First-principles data

hybrid DFT (HSE06) gives SrCaPb in Pnma a calculated least direct gap of 0.64 eV, a calculated band gap with spin-orbit coupling of 0.42 eV, a density of 5.14 g/cm³ and an energy above competing phases of -33 meV/atom.
DFT (r2SCAN) predicts that MnCo₅Ga₆ in Immm has a volume of 12.1 Å³/atom.
PBEsol, with the gap widened to HSE06's gives chalcopyrite NaPN₂ in I4̄2d an electronic permittivity with the gap widened to HSE06's of 3.6 and a static permittivity with the gap widened to HSE06's of 9.1.
r2SCAN+rVV10 gives the (112̄) surface plane of TaI₄ in C2/m a surface energy of 0.20 J/m2.